Simulation summary

At the DFT (PBEsol) level, ordered In0.5Ga0.5Sb (No. 8) (ordered, space group Cm, 39% unlike pairs) (remark: doubtful: it includes the strain energy of another functional's geometry) shows an E_f of -0.1 eV atom⁻¹.

At the r2SCAN+D3(BJ) level, As2PbSi (No. 156) (remark: doubtful: it includes the strain energy of another functional's geometry) shows an E_f of 0.0 eV atom⁻¹.

At the DFT (r2SCAN) level, MoReTe4 (No. 187) (remark: doubtful: it includes the strain energy of another functional's geometry) shows an E_f of 0.0 eV atom⁻¹.

At the DFT (PBE) level, CdLi (No. 187) shows an E_f of -0.2 eV atom⁻¹.